## otherwise H-covered Si(001)-2×1, reaction Si2H6(g) → SiH3* + SiH3* (dissociative adsorption; SiH3 goes to the P atom and SiH3 to the Si atom) at the two atoms of one dimer (bare Si and bare P), 2.36 nm² cell
r²SCAN+rVV10 results
transition-state interatomic distance of the Si–P bond made in the reaction: 3.51 angstrom
R(Si-Si) in the transition-state geometry, new bond: 2.37 angstrom
transition-state interatomic distance of the Si–Si bond broken in the reaction: 2.70 angstrom
minimum possible magnitude of the imaginary frequency at the saddle point: 59 cm^-1

## bare germanium (001) wafer surface, 2×1 reconstructed, reaction SiH2Cl2(g) → SiHCl2* + H* (dissociative adsorption; SiHCl2 goes to the P atom and H to the Ge atom) at the two atoms of one dimer (bare Ge and bare P), A = 2.56 nm² per surface cell
r²SCAN+rVV10 results
transition-state interatomic distance of the Si–P bond made in the reaction: 2.57 angstrom
transition-state interatomic distance of the H–Ge bond made in the reaction: 1.78 angstrom
R(Si-H) in the transition-state geometry, bond broken: 1.63 angstrom
minimum possible magnitude of the imaginary frequency at the saddle point: 48 cm^-1